DFT results

r²SCAN+rVV10//rev-vdW-DF2 gives CH on Mo(110) with 6.2 preadsorbed O atoms per nm² (1.12 nm² of surface per periodic cell) (remark: the same calculation in rev-vdW-DF2 missed its lab check on clean surfaces) a formation energy w.r.t. CH4(g) + H2(g) of 0.56 eV and a shift in adsorption energy vs. the clean surface (positive if weaker) of 0.40 eV.

GGA-PBEsol gives wurtzite AlN with Gd on 33.3% of the cation sites ((0001) film at +1% biaxial strain, one quasi-random Al32Gd16N48 cell, single domain) (remark: not checked against measurements) an elastic constant C11 of 229 GPa, an elastic constant C12 of 119 GPa, an elastic constant C13 of 113 GPa, an elastic constant C33 of 210 GPa and an elastic constant C44 of 71 GPa.

CCSD(T)//ωB97X-D3(BJ) predicts that the reaction ZnCl(NSi2H6)(g) + e⁻ → Zn(NSi2H6)⁺(g) + Cl(g) + 2e⁻ (remark: not checked against measurements) has a thermochemical reaction threshold ΔE(0 K) of 12.71 eV.

r²SCAN+rVV10 predicts that the reaction BH3(g) → BH2* + H* (dissociative adsorption; BH2 goes to the C atom and H to the Si atom) at an atom of a step's edge and a top atom bonded to it (bare Si and bare C) on otherwise H-covered 4H-SiC(000-1) with bilayer steps (2.62 nm² cell) has a difference in zero-point energy between the transition state and the adsorbed state of -0.01 eV, a change in the transition-state energy on including ZPE, versus separated reactants of 0.11 eV, a zero-point energy correction to the adsorption energy before reaction of 0.12 eV and a difference in zero-point energy between the product and the separated reactants (product minus reactants) of 0.11 eV.